CuRhMo$_{6}$ (space group Pm$\bar{3}$, cubic) by BLYP (remark: doubtful: it includes the strain energy of another functional's geometry) → formation energy 0.13 eV atom⁻¹
scheelite-type hafnium germanate, -1.2% uniaxial strain along [100] by r2SCAN → static dielectric constant 16.1
Pt$_{2}$WV (space group C2/m, monoclinic) by HSE06 → N(E) within ~0.4 eV of E$_{F}$ 0.478 states/eV per atom
ordered Sn$_{0.25}$Si$_{0.75}$ (space group P3m1, trigonal), -3% uniaxial strain along [0001] by r2SCAN (remark: without LO-TO splitting) → top zone-centre optical mode 489 1/cm